First-principles data

crystal  system  functional  remark  result
BH2OC(CH3)(CHC(CH3)(O))* → BH2* + acac* on Ru(0001)  acac: acetylacetonate  harmonic transition-state theory on r²SCAN+rVV10//rev-vdW-DF2  the same calculation in rev-vdW-DF2 missed its lab check on barriers  log10 of the forward rate constant in s⁻¹ (200 °C) 1.7; log10 of the forward rate constant in s⁻¹ (300 °C) 3.8; log10 of the forward rate constant in s⁻¹ (400 °C) 5.2; log10 of the backward rate constant in s⁻¹ (300 °C, per site at unit coverages) 6.8; log10 of the reaction probability per collision from the gas (300 °C) 0.0
the reaction H2O* + F* → HF* + OH* on Mo(110)  -  harmonic transition-state theory on RPBE//rev-vdW-DF2  -  log10 of the forward rate constant in s⁻¹ (200 °C, per site at unit coverages) 8.1; log10 of the forward rate constant in s⁻¹ (300 °C, per site at unit coverages) 8.9; log10 of the forward rate constant in s⁻¹ (400 °C, per site at unit coverages) 9.5; log10 of the backward rate constant in s⁻¹ (300 °C, per site at unit coverages) 11.0